Relaxed structures from a DFT study of the etch step (*O)3Si(NH2) + HF(g) + HF(g) → (*O)3SiF + HF(g) + NH3(g) (HF replacing NH2, with a second HF as the proton's relay) on α-cristobalite SiO2(101) with 4.9 NH2 per nm²

They can include metastable forms, forms that only their symmetry keeps from distorting, and reference structures, such as a clean host or a free molecule. Many lattices were held, and may come from another functional. Learned potentials proposed many of the starting structures, and made any amorphous part.

A slab (24 H, 8 N, 56 O and 32 Si atoms), relaxed in r2SCAN+rVV10 with the first 40 atoms held:
120
Lattice="12.8567 0 0 -2.0524 12.6918 0 0 0 25" pbc="T T F"
H 7.08 2.814 6
H 3.353 5.987 6
H -0.375 9.16 6
H 8.755 12.333 6
H 1.73 0.184 6.474
H 10.859 3.357 6.474
H 7.132 6.53 6.474
H 3.405 9.703 6.474
O 5.86 1.102 7.332
O 2.133 4.275 7.332
O 11.262 7.448 7.332
O 7.535 10.621 7.332
Si 6.589 2.542 7.355
Si 2.862 5.715 7.355
Si -0.866 8.888 7.355
Si 8.264 12.061 7.355
Si 2.254 0.295 7.843
O 9.267 0.518 7.774
Si 11.383 3.467 7.843
O 5.539 3.691 7.774
Si 7.656 6.64 7.843
O 1.812 6.864 7.774
Si 3.929 9.813 7.843
O 10.941 10.037 7.774
O 0 2.816 7.898
O 9.129 5.989 7.898
O 5.402 9.162 7.898
O 1.675 12.335 7.898
Si 5.232 0.017 8.345
O 2.383 1.84 8.29
Si 1.505 3.19 8.345
O 11.512 5.013 8.29
Si 10.634 6.363 8.345
O 7.785 8.186 8.29
Si 6.907 9.536 8.345
O 4.058 11.358 8.29
O 7.806 2.577 8.414
O 4.078 5.75 8.414
O 0.351 8.923 8.414
O 9.481 12.096 8.414
Si 9.102 1.718 8.845
Si 1.649 8.069 8.845
O 10.409 2.669 8.868
Si 5.379 4.893 8.854
O 6.683 5.848 8.867
O 2.955 9.02 8.868
Si 10.778 11.238 8.852
O -0.773 12.194 8.867
O 5.268 0.652 9.826
O 1.526 3.816 9.836
O 10.687 6.985 9.834
O 6.943 10.172 9.824
O 8.867 1.121 10.327
O 1.433 7.498 10.338
O 10.574 10.671 10.349
O 5.198 4.331 10.362
Si 4.661 0.421 11.298
O 0.157 2.141 11.326
Si 0.934 3.559 11.31
O 9.331 5.311 11.315
Si 10.064 6.754 11.303
O 5.556 8.537 11.337
Si 6.34 9.954 11.3
O 1.814 11.704 11.325
O 3.647 1.631 11.637
O 9.047 7.954 11.632
O 5.316 11.159 11.627
O -0.09 4.745 11.707
Si 9.461 1.3 11.818
Si 2.006 7.685 11.837
O 10.927 0.633 11.908
Si 5.736 4.52 11.878
Si -1.73 10.814 11.864
O 3.473 7.028 11.954
O -0.25 10.18 11.98
O 7.21 3.885 12.057
O 9.608 2.862 12.205
O 5.828 6.071 12.319
O 2.128 9.236 12.278
O -1.608 12.369 12.319
O 5.852 0.442 12.391
Si 12.431 1.039 12.362
O 2.122 3.592 12.406
Si 8.755 4.235 12.381
O 11.246 6.784 12.419
Si 4.981 7.451 12.392
O 7.539 9.994 12.382
Si 1.266 10.605 12.382
Si 3.447 2.744 12.802
Si -0.291 5.927 12.794
O 0.997 6.908 12.836
Si 8.811 9.072 12.8
Si 5.115 12.274 12.793
O 8.471 0.549 12.859
O 4.737 3.721 12.876
O 10.129 10.025 12.857
N 12.559 1.697 13.942
N 5.137 8.122 13.95
N 1.476 11.259 13.945
N 8.92 4.874 13.958
H 12.068 2.576 14.079
H 4.942 9.114 14.066
H 1.287 12.252 14.067
N 3.201 2.003 14.317
H 9.869 4.862 14.32
N -0.574 5.207 14.331
N 8.47 8.375 14.308
N 4.865 11.534 14.304
H 8.85 7.445 14.453
H 7.468 8.324 14.479
H 2.236 1.923 14.616
H 3.899 11.458 14.606
H 12.31 1.068 14.695
H 8.28 4.526 14.66
H 0.192 4.633 14.668
H 4.792 7.601 14.743
H 1.102 10.74 14.728
H 3.815 2.224 15.085
H -0.818 5.863 15.065
H 5.496 11.708 15.069
